PBEsol predicts that the (100) surface of tetragonal Ag4Zn5 (I4/mmm) (12.4 Å thin film) has a computed energy band gap of 0.0 eV.

HSE06 predicts that a neutral germanium antisite on the silver site (10-fold site) in trigonal Ag5Ge2O6 (P-31m) (39-atom supercell, referenced to the pure elements) (remark: doubtful: it includes the strain energy of another functional's geometry) has an E_f of -0.6 eV.